Computed values

compound & functional & remark & minimum energy thermochemically required for the reaction at 0 K [eV] \\
\hline
the gas-phase dissociative ionization e⁻ + AlH2(OH) → AlH(OH)⁺ + H + 2 e⁻ & r2SCAN-D4//ωB97X-D3(BJ) & not checked against measurements & 10.64 \\
the gas-phase ion-pair formation e⁻ + InBr3(NHMe2) → InBr2(NHMe2)⁺ + Br⁻ + e⁻ & ωB97M-V//ωB97X-D3(BJ) & not checked against measurements & 6.84 \\
gas-phase dissociative ionization e⁻ + toluene → CH2Ph + H⁺ + 2 e⁻ & B2GP-PLYP-D3(BJ)//ωB97X-D3(BJ) & this method's mean absolute error is over its lab check's limit; spin-contaminated & 17.46 \\
gas-phase dissociative ionization e⁻ + SiMe3(OAc) → SiMe3 + OAc⁺ (rearranged) + 2 e⁻ & PBE0-D3(BJ)//ωB97X-D3(BJ) & not checked against measurements & 12.84 \\
the gas-phase dissociative electron attachment e⁻ + PH(CF3) → P(CF3)⁻ + H & r2SCAN-D4//ωB97X-D3(BJ) & not checked against measurements & 1.45 \\
gas-phase dissociative electron attachment e⁻ + ZrCl2(NEt2) → ZrCl2 + NEt2⁻ & r2SCAN-D4//ωB97X-D3(BJ) & not checked against measurements & 3.34 \\
gas-phase electron-impact dissociative ionization e + SnHCl$_{2}$ → SnCl$_{2}$⁺ + H + 2e & r2SCAN-D4//ωB97X-D3(BJ) & not checked against measurements & 10.95 \\
the gas-phase dissociative ionization e⁻ + ZnEt(NCO) → ZnEt⁺ + NCO + 2 e⁻ & r2SCAN-D4//ωB97X-D3(BJ) & not checked against measurements & 11.50 \\
dissociative electron attachment to gas-phase RhO$_{3}$ yielding RhO$_{2}$⁻ + O & r2SCAN-D4//ωB97X-D3(BJ) & not checked against measurements; the double hybrid and the other functionals disagree & 1.20 \\
gas-phase DEA reaction SiFBr + e⁻ → SiBr + F⁻ & CCSD(T)//ωB97X-D3(BJ) & not checked against measurements & 2.91 \\
reaction TaF$_{2}$(OH)(g) + e⁻ → TaF(OH)⁺(g) + F⁻(g) + e⁻ & ωB97M-V//ωB97X-D3(BJ) & not checked against measurements & 10.71 \\
the gas-phase dissociative ionization e⁻ + GaH2(NEtMe) → GaH(NEtMe)⁺ + H + 2 e⁻ & CCSD(T)//ωB97X-D3(BJ) & not checked against measurements & 9.81 \\